Computed values

crystal	space group	system	theory	remark	result
tetragonal HfSiO4	I4_1/amd	Gd_Si, in the growth that favours it most, with chemical potentials relative to the elements of -8.08 eV for Gd and -7.1 eV for Si	r²SCAN with HSE06 band edges + a polaron self-interaction correction	not converged with the cell's size; the guest's 4f shell is frozen; not checked against measurements	defect formation energy ΔH_D,q (q = 0, E_F = E_V) 5.76 eV
wurtzite BeO	-	Ce_Be, with the pure elements as reservoirs	HSE	a hybrid suits this metal reservoir poorly; not checked against measurements	defect formation energy ΔH_D,q (q = -2, E_F = E_V) 24.15 eV; defect formation energy ΔH_D,q (q = -3, E_F = E_V) 32.98 eV